Simulation summary

| crystal | system | method | remark | initial-state Ga 1s core-level shift (CLS) from the mean Ga binding energy in the defect-free film [eV] | Ga 1s BE shift (initial state only, same atom, defective minus pristine) [eV] |
|---|---|---|---|---|---|
| a-InGaZnO4 cooled at a rate of 270 × 10¹² K/s | Ga atom (neighbours O at 1.85, 1.86 and 1.87 Å; H at 1.57 Å; nearest metal Zn at 2.63 Å; 1.57 Å from the defect) at interstitial H (charge -1; as H on metal; nearest metals Ga at 1.6 Å, Ga at 2.0 Å, In at 2.6 Å, Zn at 3.5 Å and Zn at 3.5 Å) | r²SCAN | not checked against measurements; a learned potential made the glass; usually not the lowest form at this charge; without the cell's charged background, about 0.2 eV higher per unit of positive charge; with the core hole its sign may differ | -0.08 | 0.17 |